Simulation summary

We ran HSE on CeCoP2O8 [#12] and found that its magnitude of the largest Co magnetic moment within atomic spheres is 2.67 μ_B.
We ran r²SCAN on SnHfCa2N4 [#10] and found that its effective mass mn* for electrons 3° away from the a axis is 0.24 m0, its me*[010] is 0.59 m0 and its effective mass of electrons at an angle of 3° to the normal of the ab plane is 0.80 m0.
We ran r²SCAN on PbRh6U [#123] and found that its reflectivity (450 nm) is 61 %, its reflectivity (550 nm) is 59 %, its reflectivity (633 nm) is 61 % and its reflectivity (650 nm) is 61 %.
We ran r2SCAN+U on NaCr2ThO8 [I-4m2] and found that its distance to the convex hull is 19 meV per atom, its density is 4.87 g/cm3 and its heat of formation with spin-orbit effects included is -2.440 eV per atom.
We ran r2SCAN+rVV10 on C12H11Br2HgN3O2 [#2] and found that its calculated smallest same-k valence-to-conduction gap with SOC is 1.99 eV.
When NbRuIrPt [Pmmm] is calculated with r²SCAN, the number of electrons in occupied 4d states per Nb atom is 4.1, the occupied Nb 4d band center relative to the Fermi level is -3.54 eV, the number of electrons in occupied 4d states per Ru atom is 7.3, the occupied Ru 4d band center relative to the Fermi level is -2.76 eV, the number of electrons in occupied 5d states per Ir atom is 7.9 and the occupied Ir 5d band center relative to the Fermi level is -3.49 eV.
When Ti3N2 [#167] is calculated with r²SCAN, the mean Bader atomic volume of titanium is 10.8 Å³ and the mean Bader atomic volume of nitrogen is 11.5 Å³.
We ran r²SCAN on the 119Sn Mössbauer parameters of Sn4Ni3Th3 [#220] and found that its Sn IS vs. CaSnO3 or SnO2 is 1.87 mm/s, its Sn Mössbauer ΔEQ is -0.41 mm/s, its principal component of the electric field gradient at the tin site is 4.99 ×10²¹ V/m² and its Sn-site field-gradient asymmetry parameter is 0.00.
When BaGeV2O8 [#147] is calculated with r²SCAN, the effective mass of electrons is 3.10 m0.
We ran r²SCAN on Sn6CuSc2 [#65] and found that its σ_abs/V for a small spherical nanoparticle in water at λ = 400–700 nm is 11 μm²/μm³ and its σ_abs/V for a small spherical nanoparticle in water at λ = 700–1350 nm is 3.3 μm²/μm³.
We ran r²SCAN on Ir4TiLa2Si3 [#115] and found that its first-neighbor distance r(Ir–Si) is 2.43 Å, its first-neighbor distance r(Ti–Ir) is 2.53 Å and its first-neighbor distance r(La–Ir) is 3.17 Å.
We ran r²SCAN on AuHgAg2F8 [#2] and found that its total DOS at the Fermi energy calculated with SOC is 0.40 per eV per atom.